Simulation summary

| Compound | Symmetry | System | Method | Remark | Result |
|---|---|---|---|---|---|
| RuNbO₄ | R3̄m, no. 166 | - | vdW-DF-C09 | - | density of states N(E) averaged over approximately EF ± 0.4 eV 0.752 states/eV per atom |
| Pd₆Ga₆AlCd₂ | R3̄, no. 148 | - | r2SCAN meta-GGA | - | formation energy -0.51 eV atom⁻¹ |
| SrMnNiAs₂ | I4̄m2, no. 119 | Fe_Mn center, 1 out of 5 | r2SCAN meta-GGA | - | a-axis length 4.013 Å; c-axis length 12.22 Å; avg. dopant–NN distance (4 neighbors) 2.344 Å; ΔV/V (per-atom volumes) -0.659 % |
| BaCd₂ | Imma, no. 74 | Rb_Ba center, 1 out of 8 | PET-OMat-S (machine-learned potential) | - | substitution energy 0.92 eV |
| NaLiBe₂P₂ | P3̄m1, no. 164 | - | r2SCAN meta-GGA | - | Debye temperature derived from elastic moduli 626.3 K |
| Sr3CaPd4P4 | Pmm2 | - | WC | - | density of states N(E) averaged over approximately EF ± 0.4 eV 0.463 states/eV per atom |
| VPd₅As | P4/mmm, no. 123 | Ag_Pd center (11-fold site), 1 out of 20 | r²SCAN+D3(BJ)-ATM | doubtful: it includes the strain energy of another functional's geometry | substitution energy 1.11 eV |
| ThPt₄Ge₁₂ | Im3̄, no. 204 | Ag_Pt center, 1 out of 8 | r²SCAN+SOC | - | density of states N(E) averaged over approximately EF ± 0.4 eV 0.401 states/eV per atom |